We ran HSE06 hybrid DFT on ZnCdBe2Te2Se2 in Cm (remark: doubtful: it includes the strain energy of another functional's geometry) and found that its energy of mixing from Be2CdZnTe4 and Be2CdZnSe4 in the Cm structure is 26.13 meV/atom.